First-principles data

Task: estimate the r2SCAN result for the Te_As–Si_Al complex in AlAs (aluminum arsenide) (in its lowest form at each charge) (remark: not checked against measurements).
Answer: lowest principal elastic dipole moment at charge 0 (positive sign: defect expands the lattice) 2.3 eV, intermediate eigenvalue of the elastic dipole tensor in charge state 0 (positive for lattice expansion) 2.3 eV and largest eigenvalue of the defect force-dipole tensor at charge 0 (positive when the defect expands the lattice) 7.1 eV

Q: What does DD-r2SCAN give for the Mg_Si–F_O complex in quartz (silica) in P3₂21 (net spin 1 μB at charge +2 and 0 μB at charge +1) (remark: it has rearranged away from the named sites)?
A: The ε(+2/+1) − Ev is 2.27 eV and the Ec − ε(+2/+1) is 8.31 eV.

Q: What does r2SCAN give for vanadium replacing Mg in MgO (magnesium oxide) (net spin 2 μB at charge +1 and 3 μB at charge 0) (remark: the carrier changes its orbital on the way; such barriers missed their lab check, and real ones can be far lower)?
A: The nonradiative electron capture barrier in the Marcus approximation, charge state +1 before capture is 0.41 eV and the Marcus activation energy for hole capture by the defect in charge state 0 is 0.62 eV.

Task: estimate the harmonic transition-state theory on r2SCAN+rVV10//rev-vdW-DF2 result for the reaction Al(CH3CH(CH2)CH3)(Me-amd)* → Al(Me-amd)* + CH3CH(CH2)CH3* on Al/Cu-terminated η2-CuAl(001) (axes b < c < a) (Me-amd: N,N'-dimethylacetamidinate) (remark: the same calculation in rev-vdW-DF2 missed its lab check on barriers; a much lower path may exist).
Answer: log10(kf/s⁻¹) at 200 °C -1.4, log10(kf/s⁻¹) at 300 °C 1.8, log10(kf/s⁻¹) at 400 °C 4.0 and log10 of the reverse rate coefficient in s⁻¹ per surface site at 300 °C, for unit coverages of the reacting species 8.3